Calculated properties

We ran r²SCAN+U on CuReO4 (copper rhenium oxide) (Fd-3m) and found that its shear modulus is 11 GPa and its Young's modulus is 32 GPa.
When LiNd3CuHf(SO4)4(TeO3)4 (P1) is calculated with r²SCAN+U, the shear modulus is 24 GPa and the Young's modulus is 61 GPa.
We ran r²SCAN on the Ni-Os-Ir compound NiOsIr (Imm2) and found that its shear modulus is 194 GPa and its Young's modulus is 491 GPa.
When Ba3InAs3 (barium indium arsenide) (Pnma) is calculated with r²SCAN+rVV10, the shear modulus is 20 GPa and the Young's modulus is 50 GPa.
We ran r²SCAN+U on KMn2F5 (Cmmm) and found that its shear modulus is 22 GPa and its Young's modulus is 59 GPa.
We ran r²SCAN on the Ti-Tc-Ni-Ga compound Ti2TcNi2Ga (P-3m1) and found that its shear modulus is 65 GPa and its Young's modulus is 175 GPa.
We ran r²SCAN+U on Y11GeW12O48 (P1) and found that its shear modulus is 56 GPa and its Young's modulus is 143 GPa.
When ZrOsB (P-62m) is calculated with r²SCAN, the shear modulus is 166 GPa and the Young's modulus is 411 GPa.
We ran r²SCAN on Mg2RhGa (Fm-3m) and found that its shear modulus is 24 GPa and its Young's modulus is 66 GPa.
Measurements on TiO2 (phase not stated) find a shear modulus of 111 GPa and a Young's modulus of 282 GPa (ceramic, 298 K, extrapolated to zero porosity). We ran r²SCAN+rVV10 on anatase TiO2 (I41/amd) and found that its shear modulus is 62 GPa and its Young's modulus is 169 GPa.
When NaY5W12O32 (sodium yttrium tungsten oxide) (P2/m) is calculated with r²SCAN, the shear modulus is 63 GPa and the Young's modulus is 165 GPa.
We ran r²SCAN on Co5AlB4 (Pmmm) and found that its shear modulus is 115 GPa and its Young's modulus is 295 GPa.
When Be2Al3As3Te2 (Imm2) is calculated with r²SCAN, the shear modulus is 44 GPa and the Young's modulus is 108 GPa.
We ran r²SCAN on the Y-Au compound YAu2 (I4/mmm) and found that its shear modulus is 39 GPa and its Young's modulus is 105 GPa.
When CuGa2TaN4 (copper gallium tantalum nitride) (Pmn21) is calculated with r²SCAN, the shear modulus is 69 GPa and the Young's modulus is 182 GPa.
We ran r²SCAN on LaSnGe (lanthanum tin germanide) (Cmcm) and found that its shear modulus is 37 GPa and its Young's modulus is 92 GPa.